Calculated properties

Ba$_{2}$In$_{7}$Sn in P$\bar{4}$m2, -1.5% uniaxial strain along [110] by PBEsol+D3(BJ) (remark: doubtful) -> density of states N(E) averaged over approximately E$_{F}$ ± 0.2 eV 0.297 states/eV per atom
Ni$_{4}$AuIn in C2/m by vdW-DF-C09 -> density of states N(E) averaged over approximately E$_{F}$ ± 0.2 eV 1.283 states/eV per atom
BaMg2LaFe in P4/mmm, -2% biaxial strain in the (001) plane by r2SCAN meta-GGA -> density of states N(E) averaged over approximately E$_{F}$ ± 0.2 eV 0.832 states/eV per atom, strain energy per atom 4.740 meV per atom, half-trace of the in-plane stress tensor (compression negative) -1.386 GPa
Sr₂ZrIrO₆ in C2/m by MS-B86bl -> density of states N(E) averaged over approximately E$_{F}$ ± 0.2 eV 0.390 states/eV per atom, spin polarisation in the vicinity of the Fermi level -67.80 %, highest spin magnetic moment among all atomic sites 0.621 μ_B